{"compound": "Pb5S2Se2Te", "space_group": "R3m", "system": "under uniaxial strain of -1% in the [0001] direction", "method": "HSE", "lattice parameter along the a axis [Å]": 4.367, "c-axis lattice parameter [Å]": 52.82, "calculated density [g/cm³]": 7.914, "mean nearest-neighbour distance [Å]": 3.052, "shortest Te nearest-neighbour distance [Å]": 3.209, "longest Te bond length in the first coordination shell [Å]": 3.213}
{"compound": "Ru2Cu2Zn3Cd", "space_group": "Fmmm", "method": "r²SCAN", "calculated bandgap [eV]": 0.00}
{"compound": "KGaO2", "space_group": "P-3m1", "method": "GGA-PBEsol", "remark": "doubtful", "orientationally averaged effective hole mass (harmonic average) [m_e]": 1.301}
{"compound": "AlZnTa2", "space_group": "I4/mmm", "method": "SOGGA", "E_f [eV per atom]": -0.10}
{"compound": "OsRbF6", "space_group": "R-3m", "method": "MACE-MPA-0 (machine-learned potential)", "bulk modulus B [GPa]": 7}
{"compound": "Cd5ZnO6", "space_group": "P31m", "method": "SevenNet-0+D3(BJ) (machine-learned potential)", "average volume per atom [Å³ per atom]": 15.8}
{"compound": "Sn2PbTe2Se", "space_group": "C2", "method": "r²SCAN", "average volume per atom [Å³ per atom]": 32.1}
{"compound": "Zn6SSe2Te3", "space_group": "Pm", "method": "MACE-MPA-0 (machine-learned potential)", "bulk modulus B [GPa]": 50}